First-principles data

GGA-PBE run on BaSrOSe [P4/mmm, No. 123], at 6 GPa finished: volume = 24.9 Å³/atom